Ge3Si3C2 (Pmm2), -3.6% uniaxial strain along [001] by PBEsol => D(E) averaged from about 0.2 eV below to about 0.2 eV above EF 0.050 states/eV per atom, strain energy per atom 9.240 meV/atom, σ_uniaxial (tensile > 0) -5.051 GPa